crystal & system & functional & remark & result \\
\hline
a-InGaZnO4 obtained at a quenching rate of 270 K ps⁻¹ & Ga atom (bonded to 4 O; 3.50 Å from the defect) at interstitial H (charge -1; as a hydroxyl; nearest metals Zn at 2.4 Å, Zn at 2.5 Å, Ga at 2.5 Å, Zn at 2.9 Å and Zn at 3.1 Å) & HSE06 on r²SCAN geometries & such values missed their lab check; a learned potential made the glass; metals trap two of the electrons, and in HSE06 such forms are almost never as stable as charge +1 & nuclear quadrupole coupling constant C_Q of ⁷¹Ga 18.1 MHz \\
non-crystalline In–Ga–Zn oxide with [In]:[Ga]:[Zn] = 1:1:4 & Ga atom (bonded to 4 O; 3.38 Å from the defect) at an O vacancy holding one H (charge -1; as H on metal; the missing O was bonded to 2 Ga and 1 Zn; nearest metals Ga at 1.8 Å, Zn at 1.9 Å, Ga at 2.7 Å, Ga at 3.1 Å and Ga at 3.4 Å) & HSE06 on r²SCAN geometries & such values missed their lab check; a learned potential made the glass; it may ionize in a larger cell; metals trap two of the electrons, and in HSE06 such forms are almost never as stable as charge +1 & nuclear quadrupole coupling constant C_Q of ⁷¹Ga 32.0 MHz \\
amorphous In-Ga-Zn oxide (In:Ga:Zn = 2:1:2) & Ga atom (bonded to 4 O at 1.81 to 1.91 Å), defect-free, quenched sample 1 & LAK on r²SCAN geometries & such values missed their lab check; a learned potential made the glass & nuclear quadrupole coupling constant C_Q of ⁷¹Ga -14.3 MHz \\
non-crystalline In-Ga oxide of metal composition In:Ga = 1:1 & Ga atom (bonded to 5 O at 1.85 to 2.14 Å), defect-free, melt-quenched sample 4 & r²SCAN & such values missed their lab check; a learned potential made the glass & nuclear quadrupole coupling constant C_Q of ⁷¹Ga -14.7 MHz; EFG asymmetry parameter η 0.51 \\
am-Ga2O3 & Ga atom (bonded to 5 O at 1.84 to 2.07 Å), defect-free, melt-quenched sample 3 & r²SCAN & such values missed their lab check; a learned potential made the glass & nuclear quadrupole coupling constant C_Q of ⁷¹Ga -20.0 MHz; EFG asymmetry parameter η 0.75 \\
non-crystalline In-Ga oxide of metal composition In:Ga = 1:5 & Ga atom (neighbours O at 1.95, 1.96, 1.98 and 1.99 Å; H at 1.72 Å; nearest metal Ga at 3.00 Å; 1.72 Å from the defect) at an O vacancy holding one H (charge +1; as H on metal; the missing O was bonded to 3 Ga; nearest metals Ga at 1.9 Å, Ga at 2.1 Å, Ga at 2.3 Å, In at 3.0 Å and Ga at 3.4 Å) & LAK on r²SCAN geometries & such values missed their lab check; a learned potential made the glass & nuclear quadrupole coupling constant C_Q of ⁷¹Ga 16.6 MHz; EFG asymmetry parameter η 0.70 \\
non-crystalline Ga-Zn oxide of metal composition Ga:Zn = 2:1 & Ga atom (bonded to 4 O; 3.82 Å from the defect) at interstitial H (charge -1; as a hydroxyl; nearest metals Ga at 2.4 Å, Zn at 2.4 Å, Ga at 2.7 Å, Ga at 2.9 Å and Ga at 2.9 Å) & r²SCAN & such values missed their lab check; a learned potential made the glass; metals trap two of the electrons, and in HSE06 such forms are almost never as stable as charge +1; includes a lasting rearrangement of the glass & nuclear quadrupole coupling constant C_Q of ⁷¹Ga 15.9 MHz; EFG asymmetry parameter η 0.30 \\
amorphous In-Ga-Zn oxide (In:Ga:Zn = 1:1:2) & Ga atom (bonded to 5 O at 1.84 to 2.14 Å), defect-free, quenched sample 3 & r²SCAN with semicore states & such values missed their lab check; a learned potential made the glass & nuclear quadrupole coupling constant C_Q of ⁷¹Ga -17.0 MHz \\
non-crystalline In-Ga oxide of metal composition In:Ga = 2:1 & Ga atom (bonded to 6 O; 3.47 Å from the defect) at interstitial H (charge -1; as H on metal; nearest metals In at 1.9 Å, Ga at 2.4 Å, In at 2.6 Å, Ga at 2.9 Å and In at 3.0 Å) & HSE06 on r²SCAN geometries & such values missed their lab check; a learned potential made the glass; usually not the lowest form at this charge & nuclear quadrupole coupling constant C_Q of ⁷¹Ga 17.1 MHz \\
non-crystalline In–Ga–Zn oxide with [In]:[Ga]:[Zn] = 1:4:1 & Ga atom (bonded to 5 O; 3.45 Å from the defect) at interstitial H (charge -1; as a hydroxyl; nearest metals Ga at 2.4 Å, Ga at 2.5 Å, Ga at 2.9 Å, In at 3.1 Å and Ga at 3.3 Å) & r²SCAN & such values missed their lab check; a learned potential made the glass; metals trap two of the electrons, and in HSE06 such forms are almost never as stable as charge +1 & nuclear quadrupole coupling constant C_Q of ⁷¹Ga -19.7 MHz; EFG asymmetry parameter η 0.29 \\
non-crystalline Ga-Zn oxide of metal composition Ga:Zn = 5:1 & Ga atom (bonded to 4 O; 3.30 Å from the defect) at an O vacancy holding one H (charge +1; as H on metal; the missing O was bonded to 2 Ga and 1 Zn; nearest metals Ga at 1.9 Å, Ga at 2.0 Å, Ga at 3.2 Å, Ga at 3.3 Å and Zn at 3.5 Å) & LAK on r²SCAN geometries & such values missed their lab check; a learned potential made the glass & nuclear quadrupole coupling constant C_Q of ⁷¹Ga -16.5 MHz \\
non-crystalline In–Ga–Zn oxide with [In]:[Ga]:[Zn] = 1:3:2 & Ga atom (bonded to 4 O; 3.69 Å from the defect) at an O vacancy (charge 0; the missing O was bonded to 2 In and 1 Ga; nearest metals In at 1.6 Å, Ga at 1.9 Å, In at 2.0 Å, Ga at 3.2 Å and Ga at 3.2 Å) & LAK on r²SCAN geometries & such values missed their lab check; a learned potential made the glass & nuclear quadrupole coupling constant C_Q of ⁷¹Ga -16.2 MHz \\
non-crystalline In-Ga oxide of metal composition In:Ga = 1:2 & Ga atom (bonded to 5 O; 3.80 Å from the defect) at an O vacancy holding one H (charge -1; as H on metal; the missing O was bonded to 4 Ga; nearest metals Ga at 1.7 Å, Ga at 2.0 Å, Ga at 2.2 Å, Ga at 2.2 Å and Ga at 3.3 Å) & r²SCAN & such values missed their lab check; a learned potential made the glass; it may ionize in a larger cell; metals trap two of the electrons, and in HSE06 such forms are almost never as stable as charge +1 & nuclear quadrupole coupling constant C_Q of ⁷¹Ga -12.0 MHz; EFG asymmetry parameter η 0.84 \\
non-crystalline In–Ga–Zn oxide with [In]:[Ga]:[Zn] = 2:1:1 & Ga atom (bonded to 4 O at 1.83 to 1.88 Å), defect-free, melt-quenched sample 2 & HSE06 on r²SCAN geometries & such values missed their lab check; a learned potential made the glass & nuclear quadrupole coupling constant C_Q of ⁷¹Ga 11.4 MHz \\
non-crystalline In–Ga–Zn oxide with [In]:[Ga]:[Zn] = 5:1:3 & Ga atom (bonded to 4 O; 2.36 Å from the defect) at interstitial H (charge -1; as a hydroxyl; nearest metals Ga at 2.4 Å, Ga at 2.5 Å, In at 2.6 Å, Zn at 3.0 Å and In at 3.1 Å) & r²SCAN & such values missed their lab check; a learned potential made the glass; it may ionize in a larger cell; metals trap two of the electrons, and in HSE06 such forms are almost never as stable as charge +1; includes a lasting rearrangement of the glass & nuclear quadrupole coupling constant C_Q of ⁷¹Ga 19.1 MHz; EFG asymmetry parameter η 0.82 \\
amorphous In-Ga-Zn oxide (In:Ga:Zn = 4:2:3) & Ga atom (bonded to 5 O; 3.82 Å from the defect) at an O vacancy holding two H (charge +2; as one H on metal and a hydroxyl; the missing O was bonded to 3 In and 1 Zn; nearest metals In at 2.0 Å, Zn at 2.1 Å, In at 2.3 Å, In at 2.7 Å and Ga at 3.1 Å) & LAK on r²SCAN geometries & such values missed their lab check; a learned potential made the glass & nuclear quadrupole coupling constant C_Q of ⁷¹Ga 7.2 MHz \\
non-crystalline In–Ga–Zn oxide with [In]:[Ga]:[Zn] = 1:2:1 & Ga atom (bonded to 5 O at 1.82 to 2.14 Å), defect-free, melt-quenched sample 3 & r²SCAN & such values missed their lab check; a learned potential made the glass & nuclear quadrupole coupling constant C_Q of ⁷¹Ga -25.6 MHz; EFG asymmetry parameter η 0.53 \\
amorphous In-Ga-Zn oxide (In:Ga:Zn = 3:2:1) & Ga atom (bonded to 4 O; 3.38 Å from the defect) at interstitial H (charge +1; as a hydroxyl; nearest metals In at 2.5 Å, In at 2.7 Å, In at 2.7 Å, In at 2.9 Å and Ga at 2.9 Å) & r²SCAN & such values missed their lab check; a learned potential made the glass; the sign means little, as η is near 1 & nuclear quadrupole coupling constant C_Q of ⁷¹Ga 11.7 MHz; EFG asymmetry parameter η 0.95 \\
non-crystalline Ga-Zn oxide of metal composition Ga:Zn = 1:5 & Ga atom (bonded to 4 O; 3.27 Å from the defect) at interstitial H (charge -1; as H on metal; nearest metals Zn at 1.6 Å, Zn at 1.8 Å, Zn at 2.6 Å, Ga at 2.9 Å and Zn at 3.2 Å) & HSE06 on r²SCAN geometries & such values missed their lab check; a learned potential made the glass; usually not the lowest form at this charge & nuclear quadrupole coupling constant C_Q of ⁷¹Ga -21.4 MHz \\